## single F-for-O substitution in an amorphous oxide with cation composition In:Ga:Zn = 1:3:2, at an O site originally bonded to Ga at 1.82 Å, Ga at 1.88 Å, Zn at 1.94 Å
DFT-HSE06 results
remark: a learned potential made the glass; not checked against measurements; one site in one model
Fermi level, counted upwards from the conduction band minimum, at which the ion takes two electrons and parts into a neutral O vacancy and a distant ion (charge +1): 0.14 eV

## uncovered (100) face of copper, C atom (in C5O5W; bonded to O and W, and to Cu of the surface; one of 4 alike) of reacted W(CO)6 (split into C5O5W (on Cu) and CO (on Cu)), coverage 0.99 per nm²
PBEsol ΔSCF on r2SCAN+rVV10 geometries results
remark: its lab check passed, but had no case like this; other products may be lower
core-level C 1s binding energy (from the Fermi level, calibrated to one measured line): 286.03 eV